First-principles data

r²SCAN predicts that an O atom (of a hydroxyl; neighbours Ga at 2.03 Å (which has 5 O), In at 2.26 Å (6 O), Zn at 2.38 Å (5 O); H at 0.968 Å; 0.97 Å from the defect) at interstitial H (charge +1; as a hydroxyl; nearest metals Ga at 2.5 Å, Zn at 2.7 Å, Zn at 2.7 Å, In at 2.8 Å and Zn at 2.8 Å) in a-InGaZnO₄ (cooling rate 3 K/ps) (remark: such values missed their lab check; a learned potential made the glass) has a nuclear quadrupole coupling constant C_Q of ¹⁷O of -7.16 MHz and an electric-field-gradient (EFG) asymmetry η of 0.18.

r²SCAN gives an O atom (bonded to 2 In and 1 Zn; to 3 In and 1 Zn without the defect; 2.42 Å from the defect) at an O vacancy (charge 0; the missing O was bonded to 4 In; nearest metals In at 1.9 Å, In at 2.2 Å, In at 2.6 Å, In at 2.7 Å and Zn at 3.2 Å) in amorphous phase of In-Ga-Zn-O with 2:1:1 cation stoichiometry (remark: such values missed their lab check; a learned potential made the glass) a nuclear quadrupole coupling constant C_Q of ¹⁷O of 3.75 MHz and an electric-field-gradient (EFG) asymmetry η of 0.49.